When a neutral O vacancy in Pb8Ti8O23 (space group Pm) (O-rich) is calculated with r²SCAN+U, the E_form is 5.09 eV. When Si_S in Mg4Se3S (space group R3m) is calculated with the study of a defect (r²SCAN+rVV10, against HSE06's band edges), the mid-gap defect formation energy in the most favourable chemical-potential limit is 2.72 eV. When the (010) surface of Ba3Pt2Sb3 (space group Cmcm) is calculated with r2SCAN, the DFT-r2SCAN OH adsorption energy is -0.88 eV, the DFT-r2SCAN OOH adsorption energy is 2.31 eV and the adsorption energy of OH relative to that of OOH at the r²SCAN level is -3.189 eV. We ran r2SCAN on ilmenite CoTiO3 (20-25) and found that its surface energy per unit area is 1.12 J/m2.